Simulation summary

In6Al12CN17 (Cm) was studied in r2SCAN+D4, where its maximum local spin moment equals 0.341 μB.

A neutral Zr-on-Si antisite (site 1 of 2) in HfZrSi2O8 (I-4m2) (36-atom cell, from the pure elements) was studied in PBE (remark: doubtful: it includes the strain energy of another functional's geometry), where its formation energy E_f equals 1.81 eV.

Within PW91, the (10-10) face of indium aluminum nitride In5AlN6 (P31m) (15.6 Å thick) is found to have a CBM depth below vacuum of 4.81 eV.

Within PBE, the (11-20) face of FePd intermetallic (R-3m) (6.8 Å thick) is found to have a net magnetization of 1.67 μB/atom.

Within HSE06, the (110) face of Si (3.8 Å slab, dangling bonds saturated with H) is found to have a theoretical band gap E_g of 2.88 eV. When Si (Fd-3m) is measured, the band gap is 1.14 eV (undoped).

The (110) face of tetragonal AgGaS2 (5.9 Å thick) was studied in PBE, where its CBM depth below vacuum equals 4.17 eV.

A sheet of Sb4S3Te3 (Cm) (1 layer) was studied in PBE+D3(BJ), where its electron band mass equals 0.15 m₀.

Within HSE06, the (010) face of sodium indium cobalt oxide Na3In2CoO6 (C2/m) (4.7 Å thick) is found to have a theoretical direct band gap of 2.600 eV.